DFT results

Crystal & Symmetry & System & Theory & Remark & Result \\
\hline
ordered Ta$_{0.5}$Nb$_{0.5}$Pd$_3$ & P$\bar{6}$m2 & (11$\bar{2}$0) biaxial strain, ε = +2% & DFT-PBEsol & - & average volume per atom 15.4 Å^3/atom \\
ordered InP$_{0.875}$Sb$_{0.125}$ & P$\bar{4}$m2 & cell parameters taken from In$_8$As$_7$Sb & HISS+SOC & - & calculated minimum direct band gap 0.872 eV \\
ordered In$_{0.4}$Ga$_{0.2}$Al$_{0.4}$Sb & I$\bar{4}$m2 & - & DFT-r2SCAN & - & E$_{form}$ -0.23 eV atom⁻¹ \\
α-AlTi$_3$C$_2$ & - & (11$\bar{2}$0) biaxial strain, ε = -1% & PET-MAD-S 1.6 (machine-learned potential) & - & average volume per atom 12.6 Å^3/atom \\
Sn$_2$In$_3$PdAg$_2$Cu$_4$ & Pm & uniaxial [001] strain of +3% & DFT-r2SCAN & - & electronic DOS in a window of about ±0.4 eV centered on the Fermi energy 0.339 states/eV per atom; axial stress under uniaxial loading (tensile positive) 1.888 GPa \\
VNb$_2$N$_3$ & R32 & uniaxial [1$\bar{1}$00] strain of +2.4% & DFT-PBEsol & - & electronic DOS in a window of about ±0.2 eV centered on the Fermi energy 0.141 states/eV per atom; energy relative to the unstrained structure 8.155 meV atom⁻¹; axial stress under uniaxial loading (tensile positive) 11.13 GPa \\
GaYI$_2$Cl$_2$ & P$\bar{1}$ & (001) biaxial strain, ε = +1% & DFT-r2SCAN & doubtful & reciprocal of the direction-averaged inverse hole effective mass 0.812 mₑ \\
ilmenite-type SnZnO$_3$ & R$\bar{3}$ & - & DFT-PBEsol & - & electron effective mass m* 0.19 mₑ \\
ordered CuAsSe$_{0.5}$S$_{0.5}$ & Pc & - & r²SCAN+D3(BJ) & - & E$_{form}$ -0.10 eV atom⁻¹ \\
CrTiP & P$\bar{6}$2m & - & LAK & - & calculated energy gap 0.00 eV \\
Bi$_2$Ca$_4$O & I4/mmm & - & DFT-PBEsol & - & E$_{form}$ -1.57 eV atom⁻¹ \\
ordered Ga$_{0.5}$Al$_{0.5}$P & P3m1 & (0001) biaxial strain, ε = -2% & DFT-PBEsol & - & reciprocal of the direction-averaged inverse hole effective mass 0.327 mₑ; energy relative to the unstrained structure 10.54 meV atom⁻¹; direction-averaged in-plane stress σ$_{ip}$ (positive for tension) -4.167 GPa \\
AlGaPd$_2$Sr & I$\bar{4}$m2 & - & DFT-PBEsol & - & E$_{form}$ -0.68 eV atom⁻¹ \\
Al$_6$Co$_6$Ti & Immm & (001) biaxial strain, ε = -2% & DFT-PBEsol & - & net magnetization 0.17 μB/atom \\
HfPtGe & Pnma & +1% biaxial strain in the (010) plane & DFT-r2SCAN & - & energy relative to the unstrained structure 2.986 meV atom⁻¹; direction-averaged in-plane stress σ$_{ip}$ (positive for tension) 2.804 GPa \\
WTa$_2$SiC$_4$ & P3m1 & - & RPA@r²SCAN & - & E$_{form}$ 0.18 eV atom⁻¹ \\